Q: What does r2SCAN give for V_O with 2 added H near the a-HfO₂/a-In₃GaZn₂O₈ interface (d_int = 0.0 Å (in a-HfO₂, from interface #2)) (remark: one site in one model; one charge is only metastable; the glass itself may hold the carrier; the passivant doesn't stay bonded at the defect; a nearby site is lower; a lower state of another sort isn't counted; includes a wider rearrangement of the stack; the same calculation in HSE06 missed its lab check)?
A: The E_t − E_v (+4/+2), a-In₃GaZn₂O₈ is 1.50 eV.

Q: What does HSE06 give for O-vacancy defect near the interface of an amorphous Al₂O₃ film on amorphous In₃GaZn₂O₈ (d_int = 2.6 Å (in a-In₃GaZn₂O₈, from interface #1)) (remark: one site in one model; a metastable level; the glass itself may hold the carrier; this method missed its lab check)?
A: The E_t − E_v (+1/0), a-In₃GaZn₂O₈ is 2.02 eV.